DFT results

Calculations on silicon (100)-(2×1) with a single hydrogen on each dimer atom, after 5.1 H per nm² are replaced by iodine (surface area of 1.18 nm² per cell) with rev-vdW-DF2//r²SCAN+rVV10 (remark: r2SCAN+rVV10 missed its lab check on level shifts) yield a change in vacuum level on surface modification, aligned to the potential in the slab interior of 0.46 eV.
Calculations on initially bare monoclinic HfO2(-111), after adsorbing 0.8 HBr per nm² (1.31 nm² cell) with HSE06//r²SCAN+rVV10 yield a change in vacuum level on surface modification, aligned to the potential in the slab interior of 0.16 eV.